Calculated properties

Formula & Theory & Remark & Energy of the substitutional Mo above the most stable state of Mo there [eV] & Energy of the pair of substitutional Mo and a vacancy on Rh sites above the most stable state of Mo there [eV] \\
\hline
volume diffusion of Mo in fcc Rh & RPBE & the same calculation in r2SCAN missed its lab check & 0.00 & 1.63 \\